Within DD-PBE0 on HSE06 geometries, a Hf(Al) center in aluminum nitride (AlN) (charge -1, spin 1, about Cs symmetry, nucleus: N with 4 Al at 1.84 to 1.91 Å, 3.53 Å from the atom with the most spin) (remark: the ground state is unsure) is found to have a ¹⁴N isotropic hyperfine coupling constant of 26.7 MHz, a ¹⁴N anisotropic hyperfine constant b (A∥ = a + 2b) of 1.65 MHz, a quadrupolar coupling constant CQ for nitrogen-14 of -0.38 MHz and a spin density integrated over the atom's Voronoi cell of 0.105 electrons.

The (F(N) + Fe(Ga)) complex in gallium(III) nitride (GaN) (charge +1, spin 2, about Cs symmetry, nucleus: N with 3 Ga at 1.91 to 1.94 Å and 1 Fe at 1.95 Å, 1.95 Å from the atom with the most spin) was studied in HSE06, where its ¹⁴N isotropic hyperfine coupling constant equals 2.14 MHz, its ¹⁴N anisotropic hyperfine constant b (A∥ = a + 2b) equals 0.51 MHz, its quadrupolar coupling constant CQ for nitrogen-14 equals -1.21 MHz, its asymmetry parameter η equals 0.08, its spin density integrated over the atom's Voronoi cell equals 0.090 electrons and its atomic s spin population ρs (PAW sphere) equals 0.003 electrons.

Within PBEsol on HSE06 geometries, a vacancy of B next to interstitial H in BN in F-43m (charge -1, spin 1/2, about Cs symmetry, nucleus: N with 4 B at 1.56 to 1.58 Å, 2.43 Å from the atom with the most spin, mean of 2 alike) is found to have a ¹⁴N isotropic hyperfine coupling constant of 5.90 MHz, a ¹⁴N anisotropic hyperfine constant b (A∥ = a + 2b) of 2.49 MHz, a quadrupolar coupling constant CQ for nitrogen-14 of 0.13 MHz and a spin density integrated over the atom's Voronoi cell of 0.040 electrons.